## rhombohedral PtSe4W (R-3m), superlattice with 2/2 periodicity
LDA results
calculated VBM–CBM gap: 0.00 eV

## monoclinic Bi2O8TaV (P2/c), superlattice with 2/2 periodicity
LDA results
remark: doubtful: it includes the strain energy of another functional's geometry
formation energy: -2.33 eV per atom

## trigonal MnSSe (P3m1), superlattice with 1/1 periodicity
r²SCAN results
N(E) within ~0.4 eV of EF: 0.206 states/eV per atom
spin polarization P close to the Fermi level: 74.20 %
largest atomic spin magnetic moment: 3.225 μB

## Ti4ZnGaN2 (P-6m2), 1 + 1 superlattice
SOGGA results
N(E) within ~0.4 eV of EF: 0.444 states/eV per atom

## orthorhombic CdHgP4 (F222)
r²SCAN results
calculated VBM–CBM gap: 0.29 eV

## tetragonal AlCd2HfPd4 (P4/mmm), superlattice with 1/1 periodicity
MS-B86bl results
calculated VBM–CBM gap: 0.00 eV

## CoNiSi2 (P21/m), 1 + 1 superlattice
r²SCAN results
average distance d_avg from Ni to the 10 nearest atoms: 2.486 Å
average distance d_avg from Co to the 10 nearest atoms: 2.456 Å

## orthorhombic HfMoN2V2 (Imm2)
r2SCAN+rVV10 results
remark: doubtful: it includes the strain energy of another functional's geometry
formation energy: -0.91 eV per atom